Zn5V4 [I4/mmm], (310) surface / DFT-r2SCAN / surface energy γ: 1.93 J m⁻²
Os2ZrSc [Fm-3m], (331) surface / DFT-r2SCAN / surface energy γ: 2.72 J m⁻²
V23ZrSc4Ge24 [C2], (11-1) surface / DFT-r2SCAN / surface energy γ: 1.78 J m⁻²
BiAsSe3 [R3m], (0001) surface / r2SCAN+D4 / surface energy γ: 0.14 J m⁻²